Computed values

r²SCAN+rVV10 gives a free-standing (101) slab of polar orthorhombic (Pca21) ZrO<sub>2</sub> with 8 cation layers (top and bottom surfaces each with 2 adsorbed H<sub>2</sub>O per 37 Å² cell, polar direction c) (remark: not checked against measurements; includes the effect of the field from its faces' net charge; it may have no barrier to the lower form; only metastable) an excess stress per face along the cell's 5.06 Å edge (positive if tensile) of -2.38 N/m, an excess stress per face perpendicular to the cell's 5.06 Å edge (positive if tensile) of 1.36 N/m and a magnitude of the shear excess stress per face along the cell's 5.06 Å edge of 0.35 N/m.